First-principles data

PbGeS₂ (P4/mmm, no. 123) by PET-OMat-S (machine-learned potential) => shear modulus (VRH average) 31.10 GPa, Hill-averaged Young's modulus 80.07 GPa, elastic stiffness coefficient c11 101.7 GPa, elastic stiffness coefficient c12 64.45 GPa, elastic stiffness coefficient c13 21.84 GPa, elastic stiffness coefficient c33 144.9 GPa
Sr₂CaNBi (P4/mmm, no. 123) by PBEsol => shear modulus (VRH average) 42.17 GPa, Hill-averaged Young's modulus 99.11 GPa, highest Gamma-point phonon wavenumber of the calculated cell 386.5 1/cm, Poisson's ratio νH in the Hill approximation 0.175, longitudinal sound velocity vl (polycrystalline) 4.387 km s⁻¹, aggregate shear-wave velocity VS 2.753 km s⁻¹
ordered Cd₀.₆₂₅Zn₀.₃₇₅Se₀.₇₅Te₀.₂₅ (R3m, no. 160) by PET-MAD-S 1.6 (machine-learned potential) => shear modulus (VRH average) 18.19 GPa, Hill-averaged Young's modulus 48.43 GPa, elastic stiffness coefficient c11 72.97 GPa, elastic stiffness coefficient c12 33.16 GPa, elastic stiffness coefficient c13 32.33 GPa, elastic stiffness coefficient c33 89.62 GPa
Cs₂AgGeBr₅Cl (I4mm, no. 107) by PET-OMAD-S (machine-learned potential) => shear modulus (VRH average) 11.94 GPa, Hill-averaged Young's modulus 31.47 GPa, elastic stiffness coefficient c11 43.20 GPa, elastic stiffness coefficient c12 23.10 GPa, elastic stiffness coefficient c13 20.61 GPa, elastic stiffness coefficient c33 44.95 GPa